When the complex formed by an Al-on-Ge substitution and a F-on-O substitution (Al(Ge)–F(O)) in quartz-type germania (charge -1, spin 1/2, about C1 symmetry, nucleus: F with 1 Al at 1.73 Å, part of the defect, 2.29 Å from the atom with the most spin) is calculated with PBEsol on HSE06 geometries (remark: this charge is never the stable one), the N↑ − N↓ in the atom's Voronoi cell is 0.113 electrons.
We ran DD-PBE0 on HSE06 geometries on the complex formed by an Al-on-Y substitution and an Al-on-Y substitution (Al(Y)–Al(Y)) in cubic yttria in Ia-3 (charge +1, spin 1/2, on the Y site with 6 O at a mean 2.28 Å and the Y site with 6 O at a mean 2.28 Å, about C1 symmetry, nucleus: Y with 6 O at 2.24 to 2.34 Å, 3.83 Å from the atom with the most spin) (remark: a lower, rearranged state exists) and found that its N↑ − N↓ in the atom's Voronoi cell is -0.001 electrons.
When vanadium (V, which isn't a vacancy) on Zr's site in monoclinic ZrO2 in P21/c (charge +2, spin 1/2, about C1 symmetry, nucleus: V with 6 O at 1.71 to 2.35 Å, part of the defect, 2.86 Å from the atom with the most spin) is calculated with PBEsol on HSE06 geometries (remark: a lower, rearranged state exists), the N↑ − N↓ in the atom's Voronoi cell is -0.009 electrons.
We ran r2SCAN on HSE06 geometries on Au on Si's site next to Ge on Si's site in diamond cubic Si in Fd-3m (charge +1, spin 1, about Cs symmetry, nucleus: Au with 3 Si at 2.43 Å and 1 Ge at 2.57 Å, part of the defect and with the most spin) (remark: the ground state is unsure) and found that its N↑ − N↓ in the atom's Voronoi cell is 0.325 electrons.
We ran PBEsol on HSE06 geometries on Al on Zr's site next to N on O's site in HfZrO4 in Pc (polar orthorhombic phase, Hf and Zr in alternate (001) planes, charge +1, spin 1/2, on the O site with 1 Hf and 2 Zr at a mean 2.11 Å, about C1 symmetry, nucleus: Hf with 7 O at 2.05 to 2.27 Å, 3.06 Å from the atom with the most spin) and found that its N↑ − N↓ in the atom's Voronoi cell is 0.011 electrons.
When the complex formed by a B-on-Si substitution and a Mg-on-Si substitution (B(Si)–Mg(Si)) in 4H-silicon carbide (4H polytype, charge -2, spin 1/2, on the quasi-cubic site of Si and the quasi-cubic site of Si, about C1 symmetry, nucleus: C with 1 B at 1.67 Å, 2 Si at 1.87 to 1.88 Å and 1 Mg at 2.20 Å, with the most spin) is calculated with r2SCAN on HSE06 geometries, the N↑ − N↓ in the atom's Voronoi cell is 0.567 electrons.
When Be on C's site next to a vacancy of C in C in Fd-3m (charge +1, spin 1/2, about Cs symmetry, nucleus: C with 4 C at 1.54 to 1.56 Å, 2.43 Å from the atom with the most spin, mean of 2 alike) is calculated with r2SCAN on HSE06 geometries (remark: may not be the lowest state of this charge), the N↑ − N↓ in the atom's Voronoi cell is 0.021 electrons.
We ran r2SCAN on HSE06 geometries on the complex formed by a F-on-O substitution and a N-on-O substitution (F(O)–N(O)) in hafnon (hafnium silicate) (charge +1, spin 1/2, about Cs symmetry, nucleus: F with 1 Si at 1.66 Å and 2 Hf at 2.31 to 2.61 Å, part of the defect, 2.58 Å from the atom with the most spin) and found that its N↑ − N↓ in the atom's Voronoi cell is -0.001 electrons.